* ZrCrSb (Pnma): PBEsol Hill shear modulus 53.68 GPa, polycrystalline Young's modulus (Hill) 140.6 GPa, highest spin moment of any atom 2.493 μB, Voigt-Reuss-Hill Poisson ratio ν_VRH 0.310, polycrystalline longitudinal sound velocity 4.984 km s⁻¹, transverse sound velocity vt of the polycrystalline aggregate 2.617 km s⁻¹
* Pd4Ag5 (Immm): EAM (force field) Hill shear modulus 38.42 GPa, polycrystalline Young's modulus (Hill) 105.2 GPa, Voigt-Reuss-Hill Poisson ratio ν_VRH 0.369, polycrystalline longitudinal sound velocity 4.065 km s⁻¹, transverse sound velocity vt of the polycrystalline aggregate 1.850 km s⁻¹, θD from elastic constants 247.1 K
* TlBi2 (P6/mmm): SevenNet-0 (machine-learned potential) Hill shear modulus 6.25 GPa, polycrystalline Young's modulus (Hill) 17.68 GPa, C11 44.65 GPa, C12 35.16 GPa, C13 23.25 GPa, C33 57.63 GPa
* ZnHfN2 (P3m1): r2SCAN Hill shear modulus 93.81 GPa, polycrystalline Young's modulus (Hill) 243.4 GPa, C11 379.3 GPa, C12 137.6 GPa, C13 96.74 GPa
* Ti3Zn5 (Pmmm): PET-OMat-S (machine-learned potential) Hill shear modulus 42.67 GPa, polycrystalline Young's modulus (Hill) 112.4 GPa, Voigt-Reuss-Hill Poisson ratio ν_VRH 0.317, polycrystalline longitudinal sound velocity 4.998 km s⁻¹, transverse sound velocity vt of the polycrystalline aggregate 2.588 km s⁻¹, θD from elastic constants 347.2 K
* HfTiN (P4/nmm), using the HfCrN cell parameters: r2SCAN (remark: doubtful) Hill shear modulus 128.8 GPa, polycrystalline Young's modulus (Hill) 333.7 GPa, C33 264.6 GPa, Voigt-Reuss-Hill Poisson ratio ν_VRH 0.295, polycrystalline longitudinal sound velocity 6.275 km s⁻¹, transverse sound velocity vt of the polycrystalline aggregate 3.383 km s⁻¹
* SrLiTeF (P4/nmm): PET-MAD-S 1.6+D3(BJ) (machine-learned potential) Hill shear modulus 28.76 GPa, polycrystalline Young's modulus (Hill) 71.02 GPa, C11 97.85 GPa, C12 15.87 GPa, C13 29.22 GPa, C33 61.70 GPa
* double perovskite barium magnesium tungstate (Fm-3m): PBEsol Hill shear modulus 81.79 GPa, polycrystalline Young's modulus (Hill) 204.4 GPa, C11 224.4 GPa, C12 91.57 GPa, C44 94.03 GPa
* EuPt (Cmcm): PET-OMat-S (machine-learned potential) Hill shear modulus 26.52 GPa, polycrystalline Young's modulus (Hill) 70.17 GPa, Voigt-Reuss-Hill Poisson ratio ν_VRH 0.323, polycrystalline longitudinal sound velocity 2.951 km s⁻¹, transverse sound velocity vt of the polycrystalline aggregate 1.508 km s⁻¹, θD from elastic constants 172.7 K
* CaMnPH (P63mc): MACE-MPA-0 (machine-learned potential) (remark: not the ground state) Hill shear modulus 29.83 GPa, polycrystalline Young's modulus (Hill) 72.85 GPa, C11 75.44 GPa, C12 23.67 GPa, C13 26.61 GPa, C33 88.39 GPa
* IrMn (P4/mmm): MACE-MPA-0 (machine-learned potential) Hill shear modulus 115.2 GPa, polycrystalline Young's modulus (Hill) 281.4 GPa, Voigt-Reuss-Hill Poisson ratio ν_VRH 0.222, polycrystalline longitudinal sound velocity 4.629 km s⁻¹, transverse sound velocity vt of the polycrystalline aggregate 2.768 km s⁻¹, θD from elastic constants 381.6 K
* CdHg4Se3Te2 (Cm): r2SCAN Hill shear modulus 13.66 GPa, polycrystalline Young's modulus (Hill) 37.24 GPa, Voigt-Reuss-Hill Poisson ratio ν_VRH 0.363, polycrystalline longitudinal sound velocity 2.936 km s⁻¹, transverse sound velocity vt of the polycrystalline aggregate 1.363 km s⁻¹, θD from elastic constants 144.3 K